{"compound": "CrRu2Zn", "space_group": "P4/mmm", "system": "(110) surface, 6.1 Å film", "method": "r2SCAN", "calculated band gap [eV]": 0.00}